Computed values

## ferroelectric o-phase (Pca21) Hf₀.₅Zr₀.₅O₂ (001) layer between two grounded Zr (0001) contacts, 8 cation planes thick, ordered alloy, hcp Zr strained to fit the film, abrupt single-domain model, polarization counted from cubic fluorite, polarized from bottom to top, with one O moved from the film's outermost layer into the electrode at the top interface, one per 79 Å², neutral cell, planes counted from the interface that the polarization points away from
r²SCAN+rVV10 results
remark: not checked against measurements; the electrode is strained by up to 6.6%; an electrode reconstructed
defect-induced Δ(E_band − EF) in cation plane 7: -0.19 eV
defect-induced Δ(E_band − EF) in cation plane 8: -0.08 eV

## ferroelectric o-phase (Pca21) Hf₀.₅Zr₀.₅O₂ (001) layer between two grounded W (110) contacts, 8 cation planes, ordered alloy, bcc W strained to fit the film, single-domain abrupt model, P vs cubic fluorite, P↑ (bottom to top), one added O atom between cation planes 2 and 3 from the bottom, one per 79 Å², zero net charge, planes counted from the interface that P points away from
r²SCAN+rVV10 results
remark: not checked against measurements; the added atom left the layer that it was put in
defect-induced Δ(E_band − EF) in cation plane 7: 0.18 eV
defect-induced Δ(E_band − EF) in cation plane 8: -0.01 eV